{"formula": "Sc4ZrN4", "sg": "I4/m", "xc": "GGA-PBEsol", "K0 [GPa]": 179}
{"formula": "AgCdAlSe3", "sg": "Cm", "xc": "PET-OMat-S (machine-learned potential)", "K0 [GPa]": 48}
{"formula": "yttrium iridium cobalt silicide (YIrCoSi₂)", "sg": "I-4m2", "xc": "HSE", "K0 [GPa]": 174}
{"formula": "ordered Hg₀.₂₅Zn₀.₇₅Se₀.₅Te₀.₅", "sg": "P3m1", "xc": "PET-MAD-S 1.6 (machine-learned potential)", "K0 [GPa]": 49}
{"formula": "ordered Mg₀.₂₅Cd₀.₇₅Se₀.₂₅Te₀.₅S₀.₂₅", "sg": "Pm", "xc": "LDA", "K0 [GPa]": 50}
{"formula": "YAgAs", "sg": "P63/mmc", "xc": "HSE", "K0 [GPa]": 84}
{"formula": "ordered Ba₀.₅Sr₀.₅AuGaSn₂", "sg": "Amm2", "xc": "PET-OMat-S (machine-learned potential)", "K0 [GPa]": 51}
{"formula": "intermetallic CoNi₃Cu₈", "sg": "P-3m1", "xc": "PET-OMat-S (machine-learned potential)", "K0 [GPa]": 161}
{"formula": "ordered Y₂NBr₂.₅Cl₀.₅", "sg": "Cm", "xc": "GGA-PBEsol", "K0 [GPa]": 19}
{"formula": "Sr₂SbBr", "sg": "I4₁/amd", "xc": "GGA-PBEsol", "K0 [GPa]": 28}
{"formula": "tin(IV) oxide (SnO₂)", "sg": "Fddd", "xc": "PET-OMAD-S (machine-learned potential)", "K0 [GPa]": 151, "experiment": "SnO2 (P42/mnm): bulk modulus = 203 GPa (polycrystal, 293 K, adiabatic)"}
{"formula": "Zr₂HfS₂Se₄", "sg": "P3m1", "xc": "PET-OMAD-S+D3(BJ) (machine-learned potential)", "K0 [GPa]": 46}
{"formula": "intermetallic La₂PtAg", "sg": "P4/mmm", "xc": "PET-OMat-S (machine-learned potential)", "K0 [GPa]": 59}
{"formula": "intermetallic Zr₂Co₂Ag", "sg": "Immm", "xc": "PET-OMat-S (machine-learned potential)", "K0 [GPa]": 135}
{"formula": "CuAgHgSnSe4", "sg": "I-4", "xc": "PET-MAD-S 1.6 (machine-learned potential)", "K0 [GPa]": 52}
{"formula": "ordered Ba₀.₅Sr₁.₅H₃Br", "sg": "Cm", "xc": "GGA-PBEsol", "K0 [GPa]": 37}
{"formula": "ordered Hf₀.₇₅Ti₀.₂₅Ir", "sg": "Imm2", "xc": "PET-OMat-S (machine-learned potential)", "K0 [GPa]": 192}
{"formula": "Ca4H3F5", "sg": "P-43m", "xc": "GGA-PBEsol", "K0 [GPa]": 70}
{"formula": "intermetallic Y₄AgAl₃", "sg": "I4/mmm", "xc": "GGA-PBEsol", "K0 [GPa]": 70}
{"formula": "intermetallic PdAgZnIn", "sg": "F-43m", "xc": "HSE12", "K0 [GPa]": 113}
{"formula": "SrCuZn2Sn", "sg": "Imm2", "xc": "GGA-PBEsol", "K0 [GPa]": 62}
{"formula": "intermetallic Ca₂Pd₃Ga", "sg": "R-3m", "xc": "GGA-PBEsol", "K0 [GPa]": 99}
{"formula": "magnesium gallium telluride (MgGa₂Te₄)", "sg": "R-3m", "xc": "HSE06+D3(BJ)", "K0 [GPa]": 36}
{"formula": "magnesium platinum zinc antimonide (MgPt₄ZnSb)", "sg": "P4/mmm", "xc": "GGA-PBEsol", "K0 [GPa]": 168}
{"formula": "ordered Na₂LiP₀.₅Sb₀.₅", "sg": "Amm2", "xc": "PET-OMat-S (machine-learned potential)", "K0 [GPa]": 21}
{"formula": "intermetallic Nb₂IrCo₅", "sg": "Amm2", "xc": "PET-OMat-S (machine-learned potential)", "K0 [GPa]": 225}
{"formula": "ordered BBr₀.₅I₂.₅", "sg": "Pm", "xc": "rVV10", "K0 [GPa]": 10}
{"formula": "intermetallic Ta₃Mo₂Co", "sg": "P4/mmm", "xc": "GGA-PBEsol", "K0 [GPa]": 242}
{"formula": "Mo4MgGeC2", "sg": "P-6m2", "xc": "GGA-PBEsol", "K0 [GPa]": 176}
{"formula": "intermetallic NbIrZn", "sg": "Cmcm", "xc": "MACE-MPA-0 (machine-learned potential)", "K0 [GPa]": 181}
{"formula": "tungsten telluride (W₃Te)", "sg": "Pm-3n", "xc": "GGA-PBEsol", "K0 [GPa]": 247}
{"formula": "intermetallic SrMg₅Bi₄", "sg": "P-3m1", "xc": "PET-OMat-S+D3(BJ) (machine-learned potential)", "K0 [GPa]": 39}